Formula  Case  Theory  Remark  Initial-state In 1s core-level shift (CLS) from the mean In binding energy in the defect-free film [eV]  Defect-induced initial-state shift in the In 1s binding energy of the same atom [eV]
a-InGaZnO4 at a low density of 5.24 g/cm³  In atom (with a share of the trapped electrons; neighbours O at 2.11, 2.15, 2.29 and 2.42 Å; nearest metal Zn at 2.61 Å; 2.18 Å from the defect) at an O vacancy holding one H (charge -1; as H on metal; the missing O was bonded to 1 In, 1 Ga and 1 Zn; nearest metals Zn at 1.5 Å, Ga at 1.9 Å, In at 2.2 Å, Zn at 2.7 Å and In at 3.1 Å)  DFT (r2SCAN)  not checked against measurements; a learned potential made the glass; metals trap two of the electrons, and in HSE06 such forms are almost never as stable as charge +1; without the cell's charged background, about 0.2 eV higher per unit of positive charge; with the core hole its sign may differ  0.19  -0.40